At the r²SCAN level, tetragonal AgCuCdSnSe4 [I-4] shows a unit-cell parameter a of 5.860 angstrom and a unit-cell parameter c of 12.22 angstrom.

At the r²SCAN level, ScBi2O4I [P4/mmm] shows a unit-cell parameter a of 3.821 angstrom, a unit-cell parameter c of 9.634 angstrom, a density ρ of 7.720 g cm⁻³, a nearest-neighbor distance averaged over all atoms of 2.406 angstrom and a mean interatomic distance between scandium and its 8 nearest neighbouring atoms of 2.297 angstrom.

At the r²SCAN level, hexagonal VAu3 [P6_3/mmc] (remark: not the ground state) shows a unit-cell parameter a of 5.782 angstrom, a unit-cell parameter c of 4.723 angstrom, a density ρ of 15.59 g cm⁻³, a nearest-neighbor distance averaged over all atoms of 2.858 angstrom and a closest atom–atom distance of 2.851 angstrom.

At the r2SCAN+D3(BJ) level, beta-indium monoselenide [P6_3/mmc] shows a unit-cell parameter a of 4.020 angstrom and a unit-cell parameter c of 17.03 angstrom. In experiments on it, a = 4, c = 16.62 Å (β, exfoliated flakes, X-ray diffraction).

At the r²SCAN level, boron on the carbon site in hexagonal chromium titanium aluminum carbide [P6_3/mmc] (1 of 16 replaced) shows a unit-cell parameter a of 2.967 angstrom, a unit-cell parameter c of 17.79 angstrom, a mean distance between the dopant and its 6 nearest neighbours of 2.122 angstrom and a relative variation of the volume per atom of 0.224 %.

At the r²SCAN level, cubic ZrRhAs [F-43m] shows a unit-cell parameter a of 6.075 angstrom, a density ρ of 7.971 g cm⁻³, a nearest-neighbor distance averaged over all atoms of 2.631 angstrom and a closest atom–atom distance of 2.631 angstrom.

According to r²SCAN, tetragonal YPd7Si2 [I4/mmm] has a unit-cell parameter a of 4.004 angstrom, a unit-cell parameter c of 20.02 angstrom, a density ρ of 9.211 g cm⁻³, a nearest-neighbor distance averaged over all atoms of 2.515 angstrom and a closest atom–atom distance of 2.417 angstrom.

According to r²SCAN, bromine on the tellurium site (site 1 of 2) in monoclinic Y6GeTe3Se2 [C2/m] (1 of 9 replaced) has a unit-cell parameter a of 7.269 angstrom, a lattice constant b of 12.56 angstrom, a unit-cell parameter c of 7.468 angstrom, a mean distance between the dopant and its 6 nearest neighbours of 3.208 angstrom and a relative variation of the volume per atom of -0.345 %.

At the r²SCAN level, tetragonal K2MgCl2I2 [I4/mmm] shows a unit-cell parameter a of 5.028 angstrom and a unit-cell parameter c of 17.77 angstrom.

According to r²SCAN, barium on the potassium site (8-fold site) in orthorhombic K2As3 [Fmmm] (1 of 12 replaced) has a unit-cell parameter a of 8.834 angstrom, a lattice constant b of 9.706 angstrom, a unit-cell parameter c of 14.79 angstrom, a mean distance between the dopant and its 8 nearest neighbours of 3.465 angstrom and a relative variation of the volume per atom of -0.678 %.

At the HSE06 level, potassium on the rubidium site in orthorhombic RbCu2VS4 [Ama2] (1 of 4 replaced) shows a unit-cell parameter a of 7.515 angstrom, a lattice constant b of 18.49 angstrom, a unit-cell parameter c of 5.440 angstrom, a mean distance between the dopant and its 19 nearest neighbours of 3.924 angstrom and a relative variation of the volume per atom of -0.777 %.

At the r²SCAN level, copper on the iridium site (site 4 of 4) in triclinic VIr8Ni2 [P-1] (1 of 24 replaced) shows a unit-cell parameter a of 3.778 angstrom, a lattice constant b of 5.986 angstrom, a unit-cell parameter c of 7.042 angstrom, a mean distance between the dopant and its 12 nearest neighbours of 2.668 angstrom and a relative variation of the volume per atom of -0.514 %.

According to r²SCAN, tetragonal TiNb [P4/mmm] has a unit-cell parameter a of 3.467 angstrom, a unit-cell parameter c of 2.910 angstrom, a density ρ of 6.683 g cm⁻³, a nearest-neighbor distance averaged over all atoms of 2.851 angstrom and a closest atom–atom distance of 2.851 angstrom.

According to r²SCAN, orthorhombic FeSc2Si2 [Immm] has a unit-cell parameter a of 3.864 angstrom, a lattice constant b of 4.957 angstrom, a unit-cell parameter c of 8.299 angstrom, a density ρ of 4.220 g cm⁻³, a nearest-neighbor distance averaged over all atoms of 2.498 angstrom and a mean interatomic distance between silicon and its 10 nearest neighbouring atoms of 2.645 angstrom.

According to r²SCAN, monoclinic Zr2Co2Al [C2/m] has a unit-cell parameter a of 8.533 angstrom, a lattice constant b of 5.231 angstrom, a unit-cell parameter c of 4.017 angstrom, a density ρ of 6.870 g cm⁻³, a nearest-neighbor distance averaged over all atoms of 2.513 angstrom and a mean interatomic distance between aluminum and its 4 nearest neighbouring atoms of 2.452 angstrom.

According to HSE06, trigonal MgHfN2 [P3m1] has a unit-cell parameter a of 3.249 angstrom, a unit-cell parameter c of 5.429 angstrom, a density ρ of 7.720 g cm⁻³, a nearest-neighbor distance averaged over all atoms of 2.074 angstrom and a mean interatomic distance between magnesium and its 4 nearest neighbouring atoms of 2.119 angstrom.

According to r²SCAN, GaAl2BN4 [I-4] has a unit-cell parameter a of 4.229 angstrom and a unit-cell parameter c of 8.379 angstrom.

According to rVV10, vanadium on the hafnium site in orthorhombic hafnium pentatelluride [Cmcm] (1 of 6 replaced) has a unit-cell parameter a of 4.037 angstrom, a lattice constant b of 14.68 angstrom, a unit-cell parameter c of 13.84 angstrom, a mean distance between the dopant and its 8 nearest neighbours of 2.897 angstrom and a relative variation of the volume per atom of -0.952 %.

According to r²SCAN, tetragonal TiNb2Cu [P4mm] has a unit-cell parameter a of 3.289 angstrom and a unit-cell parameter c of 5.981 angstrom.

According to r²SCAN, gold on the cobalt site in CsCl-type cobalt monosilicide (6.25% Au substitution) has a unit-cell parameter a of 2.794 angstrom, a mean distance between the dopant and its 8 nearest neighbours of 2.529 angstrom and a relative variation of the volume per atom of 3.395 %.

According to PBEsol, MoCo4Pt [F-43m] has a unit-cell parameter a of 6.524 angstrom.

According to r²SCAN, arsenic on the boron site (6-fold site) in orthorhombic magnesium tetraboride [Pnma] (1 of 32 replaced) has a unit-cell parameter a of 5.524 angstrom, a lattice constant b of 4.447 angstrom, a unit-cell parameter c of 7.542 angstrom, a mean distance between the dopant and its 6 nearest neighbours of 2.056 angstrom and a relative variation of the volume per atom of 4.264 %.

According to r²SCAN, In2Se [P63/mmc] has a unit-cell parameter a of 4.145 angstrom, a unit-cell parameter c of 11.29 angstrom, a density ρ of 6.101 g cm⁻³, a nearest-neighbor distance averaged over all atoms of 2.976 angstrom and a closest atom–atom distance of 2.976 angstrom. In the lab, In2Se (phase not stated) shows a density of 6.17 g/cm³.

At the r2SCAN+rVV10 level, trigonal NbMo3SSe7 [P3m1] shows a unit-cell parameter a of 3.327 angstrom and a unit-cell parameter c of 25.91 angstrom.